DFT results

amorphous multicomponent oxide with In, Ga and Zn cations in a mole ratio of 2:1:1, O atom (bonded to 1 Ga and 2 Zn; 3.26 Å from the defect) at interstitial H (charge +1; as a hydroxyl; nearest metals Zn at 2.5 Å, In at 2.7 Å, In at 2.8 Å, In at 3.2 Å and In at 3.2 Å)
functional: r2SCAN meta-GGA
remark: not checked against measurements; a learned potential made the glass; without the cell's charged background, about 0.2 eV higher per unit of positive charge; with the core hole its sign may differ
O 1s BE shift (initial state only) vs. mean O BE of the defect-free film: 0.24 eV
O 1s BE shift (initial state only, same atom, defective minus pristine): 0.06 eV

Pca2_1 ZrO2 (111) slab in vacuum (5 cation layers), 46 Å² surface cell with 1 O chemisorbed on each side in a peroxide configuration, polar along [001]
functional: one-shot HSE06 on r²SCAN+rVV10 orbitals and geometries
remark: not checked against measurements; it may have no barrier to the lower form; only metastable; the k-mesh can miss a band edge
EA (bulk band edge, positive polar face): 1.68 eV
EA (bulk band edge, negative polar face): 3.54 eV